formula; space group; theory; result
HfZr2Au6; C2/m; r²SCAN; "mean Hf Bader volume 13.2 Å³; mean Zr Bader volume 13.4 Å³; mean Au Bader volume 21.6 Å³"
Ni2PtAl; I-4m2; r²SCAN; "mean Ni Bader volume 11.7 Å³; mean Pt Bader volume 21.0 Å³; mean Al Bader volume 5.1 Å³"
Sc2Ru3Al2; C2/m; r²SCAN; "mean Sc Bader volume 10.0 Å³; mean Ru Bader volume 23.7 Å³; mean Al Bader volume 9.1 Å³"
Na2Ho2B2TeO10; P21/c; r²SCAN; "mean Na Bader volume 8.7 Å³; mean Ho Bader volume 12.9 Å³; mean B Bader volume 1.5 Å³; mean Te Bader volume 8.4 Å³; mean O Bader volume 14.8 Å³"
C₁₈H₁₄AuCl₂PSe; P1̄, No. 2; r2SCAN+rVV10; "mean Au Bader volume 21.3 Å³; mean C Bader volume 11.5 Å³; mean P Bader volume 8.3 Å³; mean H Bader volume 6.4 Å³; mean Se Bader volume 31.7 Å³; mean Cl Bader volume 33.1 Å³"
Ba₂GeSbAs; P2₁/m, No. 11; r2SCAN+rVV10; "mean Ba Bader volume 30.7 Å³; mean Ge Bader volume 26.1 Å³; mean Sb Bader volume 50.5 Å³; mean As Bader volume 39.9 Å³"
Y3AgN; Imma; r²SCAN; "mean Y Bader volume 17.3 Å³; mean Ag Bader volume 40.0 Å³; mean N Bader volume 16.4 Å³"
Y8SnGe3Te4; R-3m; r2SCAN+rVV10; "mean Y Bader volume 16.8 Å³; mean Sn Bader volume 40.4 Å³; mean Ge Bader volume 36.4 Å³; mean Te Bader volume 41.3 Å³"
C₁₅H₁₄BrN₃O₄; P2₁, No. 4; r2SCAN+rVV10; "mean C Bader volume 9.5 Å³; mean H Bader volume 5.6 Å³; mean O Bader volume 15.9 Å³; mean N Bader volume 10.8 Å³; mean Br Bader volume 41.2 Å³"
RbBaNbSe4; P21/m; r2SCAN+rVV10; "mean Rb Bader volume 29.2 Å³; mean Ba Bader volume 27.9 Å³; mean Nb Bader volume 15.6 Å³; mean Se Bader volume 40.6 Å³"
NaCuCl₂ (sodium copper chloride); Pnma, No. 62; r²SCAN; "mean Na Bader volume 9.2 Å³; mean Cu Bader volume 18.8 Å³; mean Cl Bader volume 31.5 Å³"
Rb₂AgPbCl₆ (rubidium silver lead chloride); P2₁/c, No. 14; r2SCAN+rVV10; "mean Rb Bader volume 29.1 Å³; mean Ag Bader volume 16.9 Å³; mean Pb Bader volume 20.7 Å³; mean Cl Bader volume 32.2 Å³"
ordered Cd₀.₂₅Zn₀.₇₅S; P4̄3m, No. 215; r²SCAN; "mean Cd Bader volume 19.6 Å³; mean Zn Bader volume 13.4 Å³; mean S Bader volume 26.9 Å³"
intermetallic Sr₂NiIr₃Ga₄; P4̄m2, No. 115; r²SCAN; "mean Sr Bader volume 17.2 Å³; mean Ni Bader volume 15.8 Å³; mean Ir Bader volume 25.8 Å³; mean Ga Bader volume 14.8 Å³"
Y₂Rh₅ZnGe₂ (yttrium rhodium zinc germanide); P4/mbm, No. 127; r²SCAN; "mean Y Bader volume 14.0 Å³; mean Rh Bader volume 19.3 Å³; mean Zn Bader volume 13.8 Å³; mean Ge Bader volume 13.3 Å³"
TiGaSbO₆; P4₂nm, No. 102; r²SCAN; "mean Ga Bader volume 7.0 Å³; mean Ti Bader volume 6.8 Å³; mean Sb Bader volume 8.8 Å³; mean O Bader volume 12.2 Å³"